DFT results

NiSc₄C₂ [Cmcm]; r²SCAN; volume 15.6 Å³ per atom